First-principles data

[r²SCAN] alpha-quartz SiO2 in P3221, vacancy of Si, net spin 1 μB at charge -3 and 0 μB at charge -4, in a metastable form at charge -4 (remark: an unsure charge correction; one vibration describes it poorly; such values missed their lab check): S (q = -3, from the q = -4 geometry) = 33, ħΩ (charge -3, -3/-4 configuration coordinate) = 18 meV, S (q = -4, from the q = -3 geometry) = 62, ħΩ (charge -4, -3/-4 configuration coordinate) = 21 meV, luminescence band width at 0 K for capture of a hole by the defect with charge -4 = 0.50 eV
[HISS] beta-Si3N4 in P63/m, No. 176, tin on the silicon site, N↑ − N↓ equivalent to 1 μB at q = -1 and 0 μB at q = -2 (remark: one charge is never the lowest (negative U); it has rearranged away from the named sites; one vibration describes it poorly; such values missed their lab check): S (q = -1, from the q = -2 geometry) = 54, ħΩ (charge -1, -1/-2 configuration coordinate) = 24 meV, S (q = -2, from the q = -1 geometry) = 150, ħΩ (charge -2, -1/-2 configuration coordinate) = 17 meV, luminescence band width at 0 K for capture of a hole by the defect with charge -2 = 0.43 eV
[r²SCAN] monoclinic HfO2 in P21/c, No. 14, hydrogen interstitial defect neighboring a hydrogen interstitial defect, net magnetization 1 μB (q = +1), 0 μB (q = 0), metastable geometry for q = +1 (remark: one charge is never the lowest (negative U); one vibration describes it poorly; from an extrapolated curve; such values missed their lab check): S (q = +1, from the q = 0 geometry) = 22
[HISS] InGaZnO4 in P2/m, No. 10, hydrogen interstitial defect neighboring tin on the gallium site, cation-ordered structure, total magnetic moment 1 μB for q = +1 and 0 μB for q = 0, metastable configuration at q = 0 (remark: one charge is never the lowest (negative U); the pair isn't bound at some charges; one vibration describes it poorly; from an extrapolated curve; such values missed their lab check): S (q = 0, from the q = +1 geometry) = 46
[HSE06] wurtzite GaN in P63mc, interstitial Ga, net spin 1 μB at charge +2 and 0 μB at charge +1 (remark: one vibration describes it poorly; such values missed their lab check): S (q = +2, from the q = +1 geometry) = 44, ħΩ (charge +2, +2/+1 configuration coordinate) = 20 meV, S (q = +1, from the q = +2 geometry) = 41, ħΩ (charge +1, +2/+1 configuration coordinate) = 20 meV, luminescence band width at 0 K for capture of a hole by the defect with charge +1 = 0.36 eV